Task: estimate the ωB97X-D3(BJ) result for gaseous SnBr3I⁺ (doublet, cation of: tribromoiodotin).
Answer: ZPE 0.088 eV, lowest vibrational frequency in the harmonic approximation 47 1/cm and harmonic wavenumber of the highest-frequency mode 338 1/cm

Q: What does ωB97X-D3(BJ) give for gaseous SnMe3(NHMe)⁻ (doublet, anion of: trimethyl(methylamido)tin) (remark: the ion is at best metastable)?
A: The ZPE is 4.296 eV.

Q: What does ωB97X-D3(BJ) give for gaseous SiCpCl3⁻ (doublet, anion of: trichloro(cyclopentadienyl)silane)?
A: The ZPE is 2.395 eV.

Task: estimate the ωB97X-D3(BJ) result for gaseous Bi(OH)2⁻ (singlet, anion of: dihydroxobismuth).
Answer: ZPE 0.698 eV, lowest vibrational frequency in the harmonic approximation 153 1/cm and harmonic wavenumber of the highest-frequency mode 3896 1/cm

Q: What does ωB97X-D3(BJ) give for gaseous CF2=CH⁺ (triplet, cation of: 2,2-difluorovinyl radical) (remark: a ground state's spin is unsure)?
A: The ZPE is 0.649 eV, the lowest vibrational frequency in the harmonic approximation is 411 1/cm and the harmonic wavenumber of the highest-frequency mode is 3232 1/cm.

Task: estimate the ωB97X-D3(BJ) result for gaseous LaH⁺ (doublet, cation of: lanthanum monohydride).
Answer: ZPE 0.096 eV and harm. freq. 1551 1/cm

Q: What does ωB97X-D3(BJ) give for gaseous Si(OH)2(OEt) (name: ethoxodihydroxosilicon)?
A: The ZPE is 2.709 eV.

Q: What does ωB97X-D3(BJ) give for gaseous GeF(NH2)2 (name: diamidofluorogermanium)?
A: The ZPE is 1.463 eV, the lowest vibrational frequency in the harmonic approximation is 149 1/cm and the harmonic wavenumber of the highest-frequency mode is 3670 1/cm.

Q: What does ωB97X-D3(BJ) give for gaseous GeMe3(NCO) (name: (isocyanato)trimethylgermane)?
A: The ZPE is 3.378 eV.

Q: What does ωB97X-D3(BJ) give for gaseous CCl2I2⁻ (doublet, anion of: dichlorodiiodomethane)?
A: The ZPE is 0.177 eV, the lowest vibrational frequency in the harmonic approximation is 51 1/cm and the harmonic wavenumber of the highest-frequency mode is 780 1/cm.

Task: estimate the ωB97X-D3(BJ) result for gaseous Os(OH)4⁻ (quartet, anion of: tetrahydroxoosmium).
Answer: ZPE 1.438 eV

Q: What does ωB97X-D3(BJ) give for gaseous GeBr4 (name: germanium tetrabromide)?
A: The ZPE is 0.112 eV, the lowest vibrational frequency in the harmonic approximation is 76 1/cm and the harmonic wavenumber of the highest-frequency mode is 357 1/cm.